## [AgCl(OH)]- in aqueous media, linear complex, total spin 0
B3LYP-D4/C-PCM with no outer waters results
length of the Ag–Cl bond: 2.363 Å
r(Ag-OH): 2.094 Å